First-principles data

crystal & symmetry & case & theory & remark & result \\
\hline
orthorhombic LaFeO3 & Pnma & (001) surface & r2SCAN+U & - & surface formation energy 1.3 J/m^2 \\
InTeS & P2$_1$/c, No. 14 & - & r2SCAN+rVV10 & - & formation energy per atom -0.4 eV per atom \\
CdI2-type ZrTe$_2$ & - & - & r2SCAN+rVV10 & - & exfoliation energy 20.6 meV/Å²; non-dispersion part of the exfoliation energy 5.77 meV/Å² \\
VMnSb2 & P-3m1 & - & r2SCAN & - & atomic volume 21 Å3/atom \\
MnNbGe & P$\bar{6}$2m, No. 189 & (11$\bar{2}$1)-oriented surface & r2SCAN & - & F adsorption energy (r2SCAN) -1.832 eV \\
CaS$_3$O$_{10}$ & P2$_1$/c, No. 14 & - & DD-r2SCANH & - & calculated VBM–CBM gap 10.2 eV \\
Ga$_8$HfC$_7$ & R$\bar{3}$m, No. 166 & - & HSE06 & - & calculated minimum direct energy gap 1.92 eV; calculated E$_g$^SOC 0.55 eV; volumetric mass density 6.93 g/cc; energy above the lowest-energy combination of other phases 419 meV/atom \\
In$_2$GeTe & I$\bar{4}$2d, No. 122 & $\mathrm{V_{Ge}}^{0}$ defect, Ge-rich & r2SCAN & - & formation energy E$_f$ 1.8 eV \\
Tl$_2$Ge$_2$Se$_5$ & C2/c, No. 15 & - & r2SCAN+rVV10, without spin-orbit coupling, at 300 K & - & electron density-of-states effective mass 2.57 m₀; m*$_{DOS}$,h 1.90 m₀ \\
Na$_4$SiO$_4$ & P$\bar{1}$, No. 2 & - & r2SCANh & - & net spin moment 0.0 Bohr magnetons per atom \\
Co11Ga24P & I4/mmm & - & r2SCAN & - & net spin moment 0.0 Bohr magnetons per atom \\
Co$_2$FeLu & R$\bar{3}$m, No. 166 & - & r2SCAN & - & atomic volume 14 Å3/atom \\
Ni$_2$ScLaSi$_2$ & P$\bar{3}$m1, No. 164 & - & r2SCAN & - & net spin moment 0.0 Bohr magnetons per atom \\
C$_{12}$N$_2$F$_{10}$ & C2/c, No. 15 & - & r2SCAN+rVV10 & - & G 8 GPa; Young's modulus 22 GPa \\
InSb$_3$Se$_6$ & P2$_1$/m, No. 11 & $\mathrm{V_{In}}^{0}$ defect & r2SCAN & - & vacancy-induced Δμ$_{tot}$ 0.00 μB \\
BaPdGe2 & Pmmn & (001) surface & BEEF-vdW, on RPBE's structures & - & BEEF-vdW carbon adsorption energy E$_{ads}$ 3.96 eV; ΔE_CH$_3$* (BEEF-vdW) 0.77 eV; carbon adsorption energy minus CH$_3$ adsorption energy calculated with the BEEF-vdW functional 3.19 eV \\
KCaF3 & Pm-3m & - & r2SCAN & - & G 28 GPa; Young's modulus 72 GPa \\
Mo$_3$K$_2$Se$_{18}$ & P2$_1$, No. 4 & - & r2SCAN & - & net spin moment 0.0 Bohr magnetons per atom \\
WZrO$_4$ & P$\bar{1}$, No. 2 & - & HSE06 & - & calculated VBM–CBM gap 1.5 eV \\
Al$_2$CuAgS$_4$ & I$\bar{4}$2m, No. 121 & - & r2SCAN & no self-trapped carrier was found & E$_{ST}$ (hole) 0.00 eV \\
BaZn2O3 & Cmc21 & - & r2SCAN & - & E$_{ST}$ (hole) 0.093 eV; depth of the in-gap state of the self-trapped hole 0.73 eV \\
Ca$_2$Sb$_2$O$_7$ & Imma, No. 74 & (010)-oriented surface, against: GaN & HSE06, as a correction to r2SCAN & a learned potential puts a cut that couldn't be used 0.31 J/m² lower & HSE06 ionisation potential (IP) 5.99 eV; electron affinity χ calculated with HSE06 2.13 eV \\
Pd$_2$PrAs$_2$ & I4/mmm, No. 139 & (116)-oriented surface & r2SCAN & - & work function Φ 3.8 eV \\
IrCaGe$_2$ & Immm, No. 71 & - & r2SCAN & - & volumetric mass density 8.10 g/cc; energy above the lowest-energy combination of other phases 23 meV/atom; energy of cohesion 4.89 eV per atom; N(E$_F$) 0.51 per eV per atom \\